Simulation summary

According to HSE06, the hydrogen–scandium complex (H$_{i}$–Sc$_{Hf}$) in o-HfO$_2$ (Pca2$_1$, No. 29) (most stable geometry for each charge state) (remark: not checked against measurements) has a transition level above the valence band top at a hydrostatic volume change of -1.5% (0/-2) of 4.321 eV, a transition level above the valence band top at a hydrostatic volume change of +1.5% (0/-2) of 4.262 eV, a transition level above the valence band top at -2% biaxial strain in the (001) plane (0/-2) of 4.265 eV, a transition level above the valence band top at +2% biaxial strain in the (001) plane (0/-2) of 4.273 eV, a transition level above the valence band top at -1% strain under uniaxial stress along [100] (0/-2) of 4.259 eV and a transition level above the valence band top at +1% strain under uniaxial stress along [100] (0/-2) of 4.315 eV. According to r2SCAN+rVV10, a free-standing (010) film of 6 cation layers cut from polar orthorhombic (Pca21) ZrO2 (polar axis c, 2×1 cell, bare, doped with 1 Ti for Zr per 54 Å² cell, dopants in the second cation layer) (remark: not checked against measurements) has a mean change on doping in the bond vectors of cation layer 1 (counted from the face near the dopants) of 0.10 Å, a mean change on doping in the bond vectors of cation layer 2 (counted from the face near the dopants) of 0.15 Å, a mean change on doping in the bond vectors of cation layer 3 (counted from the face near the dopants) of 0.08 Å, a mean change on doping in the bond vectors of cation layer 4 (counted from the face near the dopants) of 0.02 Å, a mean change on doping in the bond vectors of cation layer 5 (counted from the face near the dopants) of 0.01 Å and a mean change on doping in the bond vectors of cation layer 6 (counted from the face near the dopants) of 0.01 Å. According to r2SCAN, the hydrogen–phosphorus complex (H$_{i}$–P$_{Si}$) in O4 Si1 Zr1 (I4$_1$/amd, No. 141) (most stable geometry for each charge state) (remark: not checked against measurements) has a lowest principal value of the elastic dipole (positive if it expands the crystal) (charge -2, Fermi level at the valence band top) of 5.1 eV, a middle principal value of the elastic dipole (positive if it expands the crystal) (charge -2, Fermi level at the valence band top) of 8.2 eV and a highest principal value of the elastic dipole (positive if it expands the crystal) (charge -2, Fermi level at the valence band top) of 26.9 eV. According to r2SCAN+rVV10, the reaction O-Zr(C5H5)(NMe2)(OH)* + H2O → O-Zr(C5H5)(OH)2* + HNMe2 (co-reactant's ligand exchange; following O-H* + ZrCp(NMe2)3 → O-Zr(C5H5)(NMe2)2* + HNMe2 and then O-Zr(C5H5)(NMe2)2* + H2O → O-Zr(C5H5)(NMe2)(OH)* + HNMe2; the grafted Zr is bonded to one O of the surface) on (101)-oriented alpha-cristobalite SiO$_2$ with a silanol number of 4.9 OH/nm2 (all single silanols) (lateral cell size 1.63 nm²) has a length of the new Zr-O bond in the product of 2.00 Å and a length of the new H-O bond in the product of 0.98 Å. At the r2SCAN-D4/SMD//B3LYP-D4 level, the aqueous oxidation of the Al-Sb bond of Al(OH)2(H2O)-SbH2 (a cluster model of AlSb) by H2O2 (3 further explicit waters, etchant at 1 mol/L, multistep oxidation) (remark: this method missed its lab check; the metal has fewer neighbors than in many solids, so may react far more easily than its film; the metal may hold too few waters; ωB97M-V's barriers on metals are below measured ones) shows a Gibbs energy barrier at 25 °C (largest rise from the reactants or any minimum reached first) of 22.5 kJ/mol and a log10 of the Eyring rate per bond in s⁻¹ (25 °C, 1 mol/L of etchant) of 8.9. According to HSE06, the vacancy–silicon complex (V$_{Ga}$–Si$_{Ga}$) in zincblende GaP (charge 0, spin 1, about Cs symmetry, nucleus: P with 1 Si at 2.23 Å and 2 Ga at 2.38 Å, 3.69 Å from the atom with the most spin) has a net spin on the atom (in its Voronoi cell) of 0.061 electrons, a net s spin on the atom (in its PAW sphere) of 0.005 electrons, a net p spin on the atom (in its PAW sphere) of 0.032 electrons and a net d spin on the atom (in its PAW sphere) of 0.001 electrons. According to r2SCAN+rVV10, a shorted capacitor of polar (Pca21) Hf0.5Zr0.5O2 (001) between RuAl(110) electrodes (8 cation planes thick, ordered alloy, CsCl-type RuAl strained to fit the film, abrupt single-domain model, polarization counted from cubic fluorite, with 1/2 O added for each outermost cation at its top interface, polarized away from the top interface) (remark: not checked against measurements) has a shift of the top interface's electron barrier from the stoichiometric interface's of 0.02 eV. At the r2SCAN level, the sulfur–germanium complex (S$_{N}$–Ge$_{Al}$) in wurtzite AlN (P6$_3$mc, No. 186) (in the q = 0 charge state) shows a Bader charge of N (mean over 3 atoms 2.3 Å from the defect's centre) of -2.17 e, a Bader charge of Al (mean over 4 atoms 3.0 Å from the defect's centre) of 2.40 e, a Bader charge of Al (mean over 2 atoms 3.4 Å from the defect's centre) of 2.41 e, a Bader charge of Al (mean over 2 atoms 3.5 Å from the defect's centre) of 2.41 e, a Bader charge of N (mean over 3 atoms 4.1 Å from the defect's centre) of -2.40 e and a Bader charge of N (one atom 4.4 Å from the defect's centre) of -2.41 e. At the HISS level, gold replacing aluminum (Au$_{Al}$) in α-Al$_2$O$_3$ (μ$_{tot}$(q = -1) = 1 μB, μ$_{tot}$(q = -2) = 0 μB) shows a mass-weighted displacement ΔQ between the charge states (-1/-2) of 6.26 amu^½ Å and a largest displacement of an atom between the charge states (-1/-2) of 0.42 Å. According to PBEsol + Kubo-Greenwood, disorder due to antisite defects in Al3 Ti1 (I4/mmm, No. 139) (D0₂₂, LRO parameter 0.00 (1 = perfect order, 0 = random), FM starting configuration, no lattice vibrations, orientation-averaged, spin channels conducting in parallel) (remark: not checked against measurements; spin mixing could raise it; a cell changed shape, which a film might not allow; relaxed without spin) has a residual resistivity of 113 μΩ cm. According to RPBE on rescaled r2SCAN geometries, a suspended (100)-oriented film, 1.24 nm in thickness, of Al1 Nb3 (Pm-3n, No. 223) (9 atomic layers thick, with two Al/Nb-terminated surfaces) (remark: this method missed its lab check on elements' work functions) has a work function of 4.04 eV. At the r2SCAN level, rhenium diffusing interstitially in Si2 Ti1 (Cmcm, No. 63) (axes a < c < b) (remark: not checked against measurements) shows a migration barrier (along [100]) of 3.19 eV, a migration barrier (within the (010) plane) of 3.23 eV, a upper bound on the migration barrier (in all three dimensions) of 4.25 eV and a solution energy at the highest saddle (against bulk Re) of 5.81 eV. According to BEEF-vdW on rescaled rev-vdW-DF2 geometries, an interstitial oxygen impurity just beneath the (10-10) face of ruthenium (7 O adatoms per cell (10.1 nm⁻²), the most weakly bound one moved to its preferred subsurface site no deeper than 2.15 Å while the rest remain adsorbed) (remark: the same calculation in rev-vdW-DF2 missed its lab check on pure metals) has an energy relative to O on the surface of 2.39 eV. At the RPBE//rev-vdW-DF2 level, RuCl₂(CO)₃(a) → RuCl(CO)₃(a) + Cl(a) on RuAl(110)-Al/Ru (remark: the barrier may be too low, as DFT didn't follow the whole path; it probably has a faster way to split) shows an activation barrier from the adsorbed reactant of 0.13 eV and an energy of the transition state relative to the gas-phase reactant of -2.57 eV. At the rev-vdW-DF2 level, RhCp(CO)2 adsorbed on Rh(211) precovered with 7.9 NH per nm² (lateral cell area: 1.78 nm²) (remark: this method missed its lab check on clean surfaces; an adsorbate's ring lies on the surface, and has nearly left its metal) shows an adsorption energy (negative if bound) of -2.98 eV. According to r2SCAN molecular dynamics, one impact of a neutral 25 eV Ar atom on Si(100)-(2×1), with one H on each dimer atom, after adding 5.1 HF per nm² (normal incidence at 0 K, aimed 0.1 Å off the highest Si, the path missing an H 1.0 Å above the top by 1.17 Å and a second H 0.5 Å above the top by 1.29 Å) (remark: not checked against measurements; a longer run might end differently; one trajectory, not a mean) has a number of the slab's bonds left broken (between the atoms that remain, after relaxing) of 7 and a number of new bonds in the slab (between the atoms that remain, after relaxing) of 6.